Computed values

PBEsol run on Ru (P6₃/mmc), randomly distributed Zr_Ru substitutional defects, 3.1 defects per 100 lattice sites finished: typical nearest-neighbor distance d(Zr–Zr) = 3.70 Å, typical distance d(Zr–Ru) to the closest Ru atom = 2.68 Å, typical nearest-neighbor distance d(Ru–Ru) = 2.60 Å